Q: What does LDA give for the (11-20) surface of Ta4C2N in R-3m (4.7 Å film) (remark: doubtful: it includes the strain energy of another functional's geometry)?
A: The E_surf is 3.60 J/m2.

Task: estimate the PBEsol result for a neutral Si vacancy in CaCo2SiP in I4mm (25-atom cell).
Answer: electronic density of states near the Fermi level (within about 0.4 eV) 0.611 states/eV per atom

Task: estimate the MACE-MPA-0 (machine-learned potential) result for Gd substituting for V in V in Im-3m (1 in 32).
Answer: ΔE_sub 2.58 eV

Task: estimate the PBEsol result for Zr2InGa2 in P4/mbm, tetragonal.
Answer: K0 116 GPa

Task: estimate the r2SCAN result for a Mo-for-Al substitution in CuAlTe2 in I-42d, tetragonal (1 in 8).
Answer: a 6.038 Å, unit cell dimension c 12.03 Å, average distance from the impurity site to the 4 nearest atoms 2.645 Å and ΔV/V (per-atom volumes) 0.085 %

Q: What does PBEsol+DMFT give for a Sb-for-Mn substitution in Heusler Co2MnGa in Fm-3m, cubic (1 in 8)?
A: The long-time d-shell moment in the paramagnet (maximum over sites) is 3.403 Bohr magnetons and the max. instantaneous d moment is 3.590 Bohr magnetons.

Q: What does rev-vdW-DF2 give for a B-for-Ga substitution (next to 1 As and 3 P) in ordered In0.25Ga0.75P0.75As0.25 in Amm2, orthorhombic (1 in 12) (remark: doubtful: it includes the strain energy of another functional's geometry)?
A: The ΔE_sub is 1.35 eV.

Q: What does HSE06 give for the Ca5Zn4Ga (110) surface in P4/mmm, tetragonal (10.2 Å film)?
A: The theoretical energy band gap is 0.00 eV.

Task: estimate the PBEsol result for the (11-20) surface of EuAuAs in P63/mmc (4.4 Å film).
Answer: E_surf 0.98 J/m2

Task: estimate the r2SCAN result for the SrZn2Al5 (010) surface in Immm, orthorhombic (14.6 Å film).
Answer: electronic density of states near the Fermi level (within about 0.2 eV) 0.352 states/eV per atom

Q: What does BEEF-vdW give for the Zr2ZnAl (010) surface in Amm2, orthorhombic (6.7 Å film) (remark: doubtful: it includes the strain energy of another functional's geometry)?
A: The E_surf is 1.74 J/m2.

Q: What does HISS give for the AgGaOS (001) surface in P21/c, monoclinic (8.7 Å film)?
A: The theoretical Eg (direct) is 3.430 eV.

Task: estimate the PET-OMat-S (machine-learned potential) result for an Al-for-Sn substitution in a sheet of WSnS4 (1 in 6).
Answer: ΔE_sub -1.66 eV

Task: estimate the vdW-DF result for LaGaN2 in P3121, trigonal (remark: doubtful: it includes the strain energy of another functional's geometry).
Answer: formation energy -1.05 eV per atom

Q: What does r2SCAN give for Mg substituting for Bi in SrBi2O6 in P-31m (1 in 6)?
A: The ΔE_sub is 1.31 eV.

Q: What does r2SCAN+rVV10 give for PtNi5Ga2 in I4/mmm, tetragonal?
A: The electronic density of states near the Fermi level (within about 0.4 eV) is 0.625 states/eV per atom, the spin polarization near the Fermi level is -52.61 % and the largest atomic spin magnetic moment is 0.474 Bohr magnetons.

Task: estimate the r2SCAN result for the AgIBr2 (100) surface in C2/m, monoclinic (7.4 Å film).
Answer: E_surf 0.09 J/m2

Q: What does r2SCAN+rVV10 give for Pt8NaNi23 in P4/mmm, tetragonal?
A: The electronic density of states near the Fermi level (within about 0.4 eV) is 1.074 states/eV per atom, the spin polarization near the Fermi level is -70.53 % and the largest atomic spin magnetic moment is 0.989 Bohr magnetons.

Q: What does PBEsol give for LaNiRuGe2 in I-4m2, tetragonal?
A: The electronic density of states near the Fermi level (within about 0.2 eV) is 0.571 states/eV per atom, the G_Hill is 66.40 GPa, the aggregate Young's modulus Y (VRH) is 169.3 GPa, the single-crystal elastic constant C11 is 204.5 GPa, the single-crystal elastic constant C12 is 93.19 GPa and the single-crystal elastic constant C13 is 95.47 GPa.

Task: estimate the r2SCAN result for the RuCoCu2 (110) surface in P4/mmm, tetragonal (3.5 Å film) (remark: doubtful).
Answer: E_surf 2.02 J/m2

Q: What does HSE06 give for the (100) surface of BaZnBiSb in I4/mmm (4.5 Å film)?
A: The electron affinity is 3.78 eV.

Task: estimate the rev-vdW-DF2 result for HfZrTiS4Se2 in Cm, monoclinic.
Answer: energy of mixing ΔE_mix (reference states: Hf2TiS4Se2 and Zr2TiS4Se2, both in space group Cm) -0.817 meV atom⁻¹

Q: What does HSEsol give for the FePdNi4 (110) surface in C2/m, monoclinic (12.8 Å film)?
A: The net magnetic moment μ is 1.17 μB per atom.

Q: What does BEEF-vdW give for UNI in P4/nmm, tetragonal?
A: The formation energy is -1.48 eV per atom.